At the r2SCAN+U level, MnSnO3 (Pnma) shows a density of 6.41 g/cm³ and an energy above competing phases of 28 meV/atom.

According to DFT (r2SCAN), InAlO2 (R-3m) has a net moment of 0.00 μB per atom.

At the DFT (r2SCAN) level, WRu2 (Cmcm) shows a shear modulus of 146 GPa and a Young's modulus of 381 GPa.

According to DFT (r2SCAN), Ca2HgSi (Fm-3m) has a net moment of 0.00 μB per atom.

According to DFT (r2SCAN), Sc3ZrTiN5 (R3m) has a width of the clear window above the lowest plasmon of 0.00 eV, a width of the hyperbolic range of photon energy of 0.00 eV, a chroma C* of 19, a lightness L* of 44, a redness a* of 18 and a yellowness b* of -7.

At the DFT (r2SCAN) level, Na3Li3As2 (Cmce) shows an energy above competing phases of 20 meV/atom.

According to hybrid DFT (HSE06), Mg3Be2N3F (P2_1/m) has a static permittivity of 14.6.

At the hybrid DFT (HSE06) level, SrO2 (P3_121) shows a calculated band gap of 5.15 eV.